When a Cd dopant on a Ti site (Cd_{Ti}) in MnTiVSe4 (space group No. 1) (1/4 substitution) is calculated with DFT (LDA) (remark: doubtful: it includes the strain energy of another functional's geometry), the substitution energy is 3.14 eV.

We ran PET-OMat-S (machine-learned potential) on a Ti dopant on a Ta site (Ti_{Ta}) (site 2 of 4) in Ta7Mo (space group No. 10) (1/28 substitution) and found that its substitution energy is 0.12 eV.

When a Ge dopant on an As site (Ge_{As}) in Ni5SiAs (space group No. 123) (1/4 substitution) is calculated with vdW-DF3-opt2 (remark: doubtful: it includes the strain energy of another functional's geometry), the substitution energy is -0.23 eV.

We ran r²SCAN+rVV10 on Co substituting for Fe in LiSr2Fe2N3 (space group C2/c) (1 in 8) (remark: doubtful: it includes the strain energy of another functional's geometry) and found that its substitution energy is 0.44 eV.